DFT results

Calculations on TlBiCl6 [R-3m] with evGW@r2SCAN yield a theoretical band-gap energy of 3.68 eV.

Calculations on CdMn3Se2Te2 [R3m] (on the lattice of CdZn3Se2Te2) with r2SCAN+rVV10 yield a theoretical band-gap energy of 0.27 eV.

Calculations on hexagonal Ge₂Nb₃SiV₃ [P6̄2m] (at a pressure of 20 GPa) with DFT (r2SCAN) yield a theoretical band-gap energy of 0.00 eV.

Calculations on trigonal rubidium chromium vanadium chloride (RbCrVCl₆) [P3̄1c] with hybrid DFT (HSE06) yield a theoretical band-gap energy of 2.05 eV.

With hybrid DFT (HSE06), we obtain for a sheet of NpO₅S (ε_biax = +3.6% in plane) a theoretical band-gap energy of 3.00 eV.

Calculations on anti-CdI2-type OTi₂ [P3̄m1] with PBEsol+DMFT yield a theoretical band-gap energy of 0.00 eV.

With DFT (r2SCAN), we obtain for orthorhombic intermetallic TiTaIrNi₅ [Pmm2] (-1% isotropic strain within the (010) plane) a theoretical band-gap energy of 0.00 eV.

With hybrid DFT (HSE06), we obtain for VMo8 [I4/mmm] (+1.6% biaxial strain in the (001) plane) a theoretical band-gap energy of 0.00 eV.